Computed values

Sc3ZnC (Pm-3m) (wavelength: 633, thickness: 10) was studied in r2SCAN, where its mean absorption cross section per unit volume of a small sphere in water at wavelengths from 700 to 1350 nm equals 5.7 μm² per μm³ and its average interband ε_2 from 800 to 2500 nm equals 13.4. Within r2SCAN+rVV10, for the best-conducting or the mean polarisation, the barium lead antimonide Ba2PbSb2 (Immm, orthorhombic) (remark: above a zero of ε1 at 0.70 eV that is too damped to count) is found to have an energy ħω_pl of the lowest plasma resonance (highest-conductivity or mean polarisation) of 10.28 eV.